Calculated properties

NiB2O4 (nickel metaborate) in C2/c, parallel spin alignment | PBE0-1/3 | calculated Eg: 7.38 eV
15R-zinc sulfide | hybrid DFT (HSE06) | calculated Eg: 3.31 eV; vs measured: ZnS (zinc blende, F-43m): band gap 3.68 eV (direct, bulk)
Ca2Pt2GaSn3 in Cm, at p = 0.5 GPa | DFT (PBEsol) | calculated Eg: 0.00 eV
CdSnZn2Te4 in I-4, +1.5% equibiaxial strain in (001), other strain components zero | hybrid DFT (HSE06) | calculated Eg: 0.91 eV